{"formula": "Ca₃In₂As₄", "sg": "Pnnm", "case": "point defect Inᵢ", "xc": "DFT-HSE06", "triple donor level (+3/+2) above Ev [eV]": 0.31, "triple donor level (+3/+2) below Ec [eV]": 0.57, "double donor level (+2/+1) above Ev [eV]": 0.33, "double donor level (+2/+1) below Ec [eV]": 0.54, "donor level (+1/0) above Ev [eV]": 0.88, "donor level (+1/0) below Ec [eV]": 0.00}
{"formula": "Ba4Sb6O19", "sg": "I23", "case": "F on O's site, site 2a at 0 0 0", "xc": "r2SCAN with HSE06 band edges", "remark": "further charges may be stable", "donor level (+1/0) above Ev [eV]": 2.73}